{"formula": "monoclinic RbInI4O12", "sg": "C2, #5", "xc": "PBEsol", "remark": "doubtful", "m_h* (harmonic average over directions) [m_e]": 2.372}
{"formula": "monoclinic Mn5B2", "sg": "C2/c, #15", "xc": "HSE12s", "remark": "doubtful: the result may owe much to the strain of another method's geometry", "DOS near E_F (about ±0.4 eV) [states/eV per atom]": 0.332, "spin polarization near the Fermi level [%]": -31.33, "largest atomic spin magnetic moment [Bohr magnetons]": 3.416}